Computed values

formula & space group & case & theory & remark & result \\
\hline
clean, distorted cubic TaN(100) surface & - & Si atom (bonded to 3 H and N, and to N of the surface) of intact adsorbed SiH3(NiPr2), adsorbed at an areal density of 0.65/nm² & RPBE ΔSCF on r2SCAN+rVV10 geometries & its lab check passed, but had no case like this; the thin slab distorts; the surface is metastable, as it has a lower form; the slab is probably too thin, so it may be 0.4 eV off; at best metastable, as a reacted form is lower & BE(Si 2p3/2) relative to the Fermi edge with single-line experimental calibration 101.68 eV \\
ordered Hf$_{0.5}$Zr$_{0.5}$O$_{2}$ & No. 7 & complex formed by N on the O site and Y on the Zr site, polar orthorhombic phase, Hf and Zr in alternate (001) planes, charge +1, at a 3-fold site of O, C1 symmetry, local vibrational mode: the only one, mainly a stretch of O-N & r²SCAN & its lab check passed, but had no case like this & vibrational frequency in the harmonic approximation 1051 1/cm; ν̃_harm (¹⁴N → ¹⁵N at the defect's N) 1031 1/cm; ω$_{harm}$ (¹⁶O→¹⁸O, one O at 1.38 Å from defect N) 1026 1/cm \\